Calculated properties

When Al2SbBi (space group No. 115) is calculated with GGA-PBEsol (remark: without LO-TO splitting), the highest-frequency Γ mode without LO–TO splitting is 323 1/cm. We ran Vashishta (force field) on coesite (silicon dioxide) (space group No. 15) (+1% biaxial (010) strain at constant perpendicular cell length) and found that its strain energy per atom is 0.763 meV per atom and its average in-plane normal stress (+ tensile, − compressive) is 1.040 GPa. When Mg2Cd2SeS3 (space group P1) is calculated with WC, the atomic volume is 23 Å³/atom. When SnSi6C (space group No. 6) ((100) plane strained biaxially by -2.25%) is calculated with HSE, the strain energy per atom is 14.87 meV per atom and the average in-plane normal stress (+ tensile, − compressive) is -5.829 GPa. We ran DFT-LDA on Pb3HgSTe3 (space group No. 160) and found that its ΔHf is -0.3 eV per atom. We ran r²SCAN on Ga2AlN3 (space group P3m1) (at 10 GPa) and found that its lowest zone-centre optic mode frequency (negative when imaginary) is 112.6 1/cm, its κl,avg (300 K) is 178.6 W/m-K, its phonon thermal conductivity κph in the plane normal to c at 300 K is 199.6 W/m-K, its κL along the c axis at 300 K is 136.5 W/m-K and its Tr(κL)/3 at 300 K with zero isotopic mass variance is 203.3 W/m-K. When Cd3ZnSeTe3 (space group No. 8) is calculated with GGA-PBEsol, the cell parameter a is 14.73 Å, the b is 4.440 Å, the lattice parameter c is 7.683 Å, the D_calc is 5.795 g/cm^3, the mean nearest-neighbor separation is 2.641 Å and the lattice angle β of the conventional cell is 99.77 degrees. We ran HSE on K2AuBr3Cl (space group No. 38) and found that its Voigt–Reuss–Hill shear modulus is 5.92 GPa, its Hill Young's modulus EH is 15.10 GPa, its highest zone-center phonon frequency of the computed cell is 236.9 1/cm, its mixing energy relative to K2AuBr4 and K2AuCl4 in the P4/mmm structure is -0.196 meV per atom, its νH is 0.277 and its polycrystalline P-wave velocity is 2.240 km s⁻¹. We ran GGA-PBEsol on CdHg2ZnTeS3 (space group No. 38) and found that its Voigt–Reuss–Hill shear modulus is 17.86 GPa, its Hill Young's modulus EH is 48.55 GPa, its highest zone-center phonon frequency of the computed cell is 286.4 1/cm, its mixing energy relative to CdHg2ZnTe4 and CdHg2ZnS4 in the Amm2 structure is 9.795 meV per atom, its νH is 0.359 and its polycrystalline P-wave velocity is 3.543 km s⁻¹. When Rb2PoI6 (space group I4/m) is calculated with GGA-PBEsol, the cell parameter a is 7.954 Å, the lattice parameter c is 12.24 Å, the D_calc is 4.894 g/cm^3 and the mean nearest-neighbor separation is 3.167 Å. We ran HSE on Ti3AuZn2 (space group P4mm) and found that its DOS within ~0.2 eV of EF is 0.332 states/eV per atom. When InGaAs2 (space group No. 8) ((001) plane strained biaxially by +1.5%) is calculated with SG4, the lowest zone-centre optic mode frequency (negative when imaginary) is 38.03 1/cm. When Sc2NO (space group No. 166) is calculated with DFT-LDA, the DOS within ~0.2 eV of EF is 0.261 states/eV per atom and the average Fermi velocity is 6.975 10⁵ m/s. Measurements on Sc2Se3 (Fddd) find a band gap of 2.13 eV. We ran HSE on scandium(III) selenide (space group No. 62) and found that its calculated Eg^dir is 0.889 eV. We ran r²SCAN on Ba2Cd (space group No. 12) and found that its DOS within ~0.4 eV of EF is 0.962 states/eV per atom and its highest zone-center phonon frequency of the computed cell is 83.64 1/cm. We ran SG4 on Al2Cu3Ge (space group No. 166) and found that its DOS within ~0.2 eV of EF is 0.368 states/eV per atom. When YAuS2 (space group C2/m) is calculated with GGA-PBEsol, the atomic volume is 26 Å³/atom. We ran r²SCAN on Cd4Zn2Se5Te (space group No. 156) (at 2 GPa) and found that its calculated Eg^dir is 0.345 eV. When Zr2Ge (space group I4/mcm) is calculated with r²SCAN (remark: without LO-TO splitting), the highest-frequency Γ mode without LO–TO splitting is 258 1/cm. We ran GW (G₀W₀@r2SCAN) on MgAl2O4 (space group Cmcm) (+1% uniaxial strain along [001], other dimensions held) and found that its calculated band gap Eg is 8.1 eV. When Li2CdGeBr6 (space group No. 146) is calculated with GGA-PBEsol, the ΔHf is -1.2 eV per atom. We ran PET-OMAD-S (machine-learned potential) on Mg4GeSe5 (space group No. 87) and found that its Debye temperature derived from elastic moduli is 353.4 K. We ran GGA-PBEsol on Cs2KNa3H4F2 (space group C2) and found that its incompressibility is 20 GPa. We ran SevenNet-l3i5+D3(BJ) (machine-learned potential) on LiAuH2 (space group No. 166) and found that its atomic volume is 11 Å³/atom.